Calculated properties

Calculations on ordered Sn0.2Si0.8C (I-4m2, #119) with r²SCAN yield a lattice constant a of 3.169 Å and a lattice constant c of 22.58 Å.

Calculations on a neutral Mg antisite on the Sn site (MgSn) in magnesium tin nitride (R3m, #160) (vs. pure elements, 28 atoms/cell) with r²SCAN yield a formation energy of 0.2 eV.

Calculations on the (11-20) surface of EuGe2-type CaSi2 (P-3m1) (11.6 Å film) with LDA (remark: doubtful: it includes the strain energy of another functional's geometry) yield a surface energy of 1.0 J/m².

With GGA-PBEsol, we obtain for a free-standing 2D crystal of Bi2Sb2SeSTe4 a theoretical widest gap near the Fermi level of 0.748 eV and a theoretical gap between filled and empty levels of 0.748 eV.

With GGA-PBEsol, we obtain for Co2Sb(100) surface (P4/nmm, #129) (film 5.6 angstroms in thickness) a magnetic moment of 0.8 μB per atom.

With rev-vdW-DF2, we obtain for Hf incorporated on the Ta sublattice (HfTa) (8-fold site) in Ta3Ru5B2 (P4/mbm, #127) (on 1 of 12 sublattice sites) a density of states within about 0.4 eV of the Fermi level of 0.234 states/eV per atom.

With GGA-PBE, we obtain for In3GaN2As2 (Pm, #6) (remark: doubtful: it includes the strain energy of another functional's geometry) an energy of mixing from In2NAs and Ga2NAs in the Pmc21 structure of 41.37 meV/atom.

With rev-vdW-DF2, we obtain for a neutral vacancy on the Te sublattice (VTe) (next to 3 Mo) in MoTaTe4 (P-6m2, #187) (periodic cell with 24 atoms) (remark: doubtful: the cells may differ in a second way, such as a distortion that only some of them made, so their differences needn't come from the stated change) a density of states within about 0.4 eV of the Fermi level of 0.579 states/eV per atom.

With PET-OMat-S (machine-learned potential), we obtain for LiC12 (P6/mmm) (remark: doubtful: it includes the strain energy of another functional's geometry) a formation energy of -0.1 eV per atom.

With LDA, we obtain for In4Ga2As2PSb3 (C2, #5) a formation energy of -0.2 eV per atom.

With GGA-PBE, we obtain for CdSnTe3 (R3m) a density of states within about 0.2 eV of the Fermi level of 0.575 states/eV per atom.

Calculations on a sheet of Sb2S3 (Pnma) (2 layers) with LDA yield a theoretical smallest direct gap of 1.126 eV. When bulk Sb2S3 (Pnma) is measured, the smallest direct gap is 1.72 eV (single crystal, direct, optical absorption).

With rev-vdW-DF2, we obtain for a free-standing 2D crystal of CdTeMoO6 (P-421m, #113) (2 layers thick) (remark: doubtful: the result may have an error that comes from the set-up or the analysis) an electron effective mass of 1.44 electron masses.

Calculations on Cd5HgS6(010) surface (Cm, #8) (film 6.3 angstroms in thickness) with PET-MAD-S 1.6+D3(BJ) (machine-learned potential) yield a surface energy of 0.6 J/m².

With PBE+D3(BJ), we obtain for a free-standing 2D crystal of ordered In0.5Ga0.5S (P-3m1, #164) (3 layers thick) an electron effective mass of 0.20 electron masses.

Calculations on wurtzite boron phosphide(11-20) surface (P63mc, #186) (film 6.3 angstroms in thickness) with PET-OMat-S (machine-learned potential) yield a surface energy of 1.7 J/m².

With GGA-PBEsol, we obtain for the (100) surface of WTiO4 (Imm2) (8.0 Å film) a theoretical band gap of 0.2 eV.

Calculations on a slab model of the (11-20) surface of gallium(III) phosphide (thickness of about 8 Å, with substitution of the outermost P by As) with HSE06@PBE yield an electron affinity of 3.5 eV.

With r²SCAN, we obtain for a neutral vacancy on the Al sublattice (VAl) (site 6 of 6) in Ti2TaNbAl12 (Pmmm, #47) (periodic cell with 32 atoms) a density of states within about 0.4 eV of the Fermi level of 0.420 states/eV per atom.

With PET-MAD-S 1.6 (machine-learned potential), we obtain for the (101) surface of BaZn2P2 (I4/mmm) (3.8 Å film) a surface energy of 0.7 J/m².

With r²SCAN, we obtain for ZrHf2TiN4 (Cm, #8) a density of states within about 0.4 eV of the Fermi level of 0.350 states/eV per atom.

With r²SCAN, we obtain for BaSrTiNbO6 (Pmmm, #47) a volume of 13 Å³ per atom.

With GGA-PBEsol, we obtain for L12-ordered Fe3Pt(111) surface (film 8.6 angstroms in thickness) a magnetic moment of 2.2 μB per atom.

With r²SCAN+rVV10, we obtain for TaWS4 (Cm, #8) a density of states within about 0.4 eV of the Fermi level of 0.255 states/eV per atom.